Calculated properties

According to PBEsol ΔSCF on r2SCAN+rVV10 geometries, a surface O atom (bonded to H and Zn, and to B of the adsorbate; donating an H bond to O; 0.6 Å above the adsorbate-free surface's top heavy atom) beside reacted B2H6 (rearranged) on ZnO(0001) (wurtzite, hydroxylated, 5.6 bridging OH/nm²) (θ = 0.92 nm⁻²) (remark: its lab check passed, but had no case like this; the slab has an unscreened polarization field; the slab's own field lowers the top's lines by roughly 0.2 eV against the substrate's; other products may be lower) has a core-level O 1s binding energy (from the vacuum level of the adsorbate-free surface, calibrated to one measured line) of 534.80 eV and a core-level O 1s binding-energy shift (relative to the substrate's own line) of 1.28 eV.

At the r2SCAN ΔSCF on r2SCAN+rVV10 geometries level, an O atom (bonded to C, and to La of the surface; accepting an H bond from O) of intact adsorbed acetylacetone (enol) on bare hexagonal La$_2$O$_3$(0001) surface (θ = 0.83 nm⁻²) (remark: its lab check passed, but had no case like this; at best metastable, as a reacted form is lower; a little less sure, as it converged slowly) shows a core-level O 1s binding energy (from the vacuum level of the adsorbate-free surface, calibrated to one measured line) of 535.39 eV.

At the PBEsol ΔSCF on r2SCAN+rVV10 geometries level, an O atom (bonded to H and C, and to Hf of the surface; donating an H bond to O) of intact adsorbed MeOH on hydroxylated monoclinic HfO2(001), with 7.6 bridging OH per nm² (coverage 0.95 per nm²) (remark: its lab check passed, but had no case like this) shows a core-level O 1s binding energy (from the vacuum level of the adsorbate-free surface, calibrated to one measured line) of 538.74 eV and a core-level O 1s binding-energy shift (relative to the substrate's own line) of 3.34 eV.

At the HSE06 ΔSCF on r2SCAN+rVV10 geometries level, a surface O atom (bonded to 2 Al, and to Al of the adsorbate; 0.1 Å below the adsorbate-free surface's top heavy atom; one of 2 alike) beside the adsorbed product of the step O-H* + O-AlMe(OiPr)* → (O)2Al(OiPr)* + CH4 (earlier: AlMe2(OiPr) monomer binds at O-H and loses Me as CH4) on hydroxylated alpha-phase Al$_2$O$_3$ (0001) with 15.3 × 10¹⁴ bridging OH groups per cm² (θ = 0.73 nm⁻²) (remark: its lab check passed, but had no case like this; the product may have lower forms) shows a core-level O 1s binding energy (from the vacuum level of the adsorbate-free surface, calibrated to one measured line) of 533.92 eV and a core-level O 1s binding-energy shift (relative to the substrate's own line) of -0.23 eV.

According to HSE06 ΔSCF on r2SCAN+rVV10 geometries, a surface O atom (bonded to H and Si, and to Ga of the adsorbate; donating an H bond to O; level with the adsorbate-free surface's top heavy atom) beside intact adsorbed Ga(iPr)3 on (101)-oriented α-cristobalite SiO$_2$ with a single-silanol surface concentration of 4.9 × 10¹⁴ cm⁻² (θ = 0.61 nm⁻²) (remark: its lab check passed, but had no case like this) has a core-level O 1s binding energy (from the vacuum level of the adsorbate-free surface, calibrated to one measured line) of 538.68 eV and a core-level O 1s binding-energy shift (relative to the substrate's own line) of 0.73 eV.

According to PBEsol ΔSCF on r2SCAN+rVV10 geometries, a surface O atom (bonded to 2 Zr, and to Ga of the adsorbate; level with the adsorbate-free surface's top heavy atom) beside intact adsorbed GaEt3 on clean monoclinic ZrO$_2$(-111) surface (θ = 0.75 nm⁻²) (remark: its lab check passed, but had no case like this) has a core-level O 1s binding energy (from the vacuum level of the adsorbate-free surface, calibrated to one measured line) of 534.87 eV and a core-level O 1s binding-energy shift (relative to the substrate's own line) of -0.47 eV.

According to PBEsol ΔSCF on r2SCAN+rVV10 geometries, a surface O atom (bonded to Ti, and to Ti of the adsorbate; 0.3 Å above the adsorbate-free surface's top heavy atom) beside the adsorbed product of the step O-H* + Ti(OEt)4 → O-Ti(OEt)3* + EtOH on OH-terminated anatase TiO$_2$(001) (4.7 terminal OH nm⁻²) (θ = 0.78 nm⁻²) (remark: its lab check passed, but had no case like this; the real surface's full reconstruction is left out; the product may have lower forms) has a core-level O 1s binding energy (from the vacuum level of the adsorbate-free surface, calibrated to one measured line) of 535.45 eV and a core-level O 1s binding-energy shift (relative to the substrate's own line) of -0.23 eV.